Simulation summary

InP (111)A (clean, 2x2 reconstruction), neutral Ga atom on In's site, slab model with a 1.80 nm² lateral cell; r2SCAN+rVV10; Bader atomic charge of Ga in layer 1: 0.77 e; Ga Bader charge, third atomic layer: 0.90 e; net Bader charge on the Ga atom, fifth atomic layer: 0.93 e
fivefold site of GaF₃(011̄2), top Ga atom (originally bonded to 5 F) carrying 2 CO, periodic surface cell, 2.01 nm² in area; r2SCAN+rVV10 (remark: a state may be metastable); Bader atomic charge of Ga: 2.12 e; overall QTAIM (Bader) charge of the ligands: 0.17 e; displacement of the Ga atom toward the vacuum: 2.38 Å; shortest Ga–surface bond length: 1.88 Å; CN of Ga to the surface (remaining bonds, excluding ligands): 3